Simulation summary

Calculations on Ta3MoWC5 in Imm2 with PW91 (remark: doubtful: it includes the strain energy of another functional's geometry) yield an energy of mixing from Ta3Mo2C5 and Ta3W2C5 in the Immm structure of -1.303 meV/atom.